r2SCAN+U run on Mn5OF11 in P1, no. 1 finished: calculated minimum vertical gap between the valence and conduction bands = 0.63 eV
HSE06 hybrid DFT run on C22H12N2O2S in P-1, no. 2 finished: calculated minimum vertical gap between the valence and conduction bands = 1.58 eV, calculated energy gap including spin-orbit interaction = 1.58 eV
HSE06 hybrid DFT run on potassium thallium cerium chloride (K2TlCeCl6) in P21/c, no. 14 finished: calculated minimum vertical gap between the valence and conduction bands = 4.79 eV
HSE06 hybrid DFT run on KV2(PO4)3 in Cc finished: calculated minimum vertical gap between the valence and conduction bands = 2.74 eV
r2SCAN+rVV10 run on C17H13BrN4O2S in P-1, no. 2 finished: calculated minimum vertical gap between the valence and conduction bands = 2.78 eV
HSE06 hybrid DFT run on scandium plutonium bromide (Sc2PuBr6) in C2/m, no. 12 finished: calculated minimum vertical gap between the valence and conduction bands = 0.63 eV
HSE06 hybrid DFT run on CeK2Br4Cl2 in C2/m, no. 12 finished: calculated minimum vertical gap between the valence and conduction bands = 2.68 eV, calculated energy gap including spin-orbit interaction = 2.54 eV
HSE06 hybrid DFT run on potassium arsenide (KAs2) in C2/m, no. 12 finished: calculated minimum vertical gap between the valence and conduction bands = 1.19 eV, calculated energy gap including spin-orbit interaction = 1.09 eV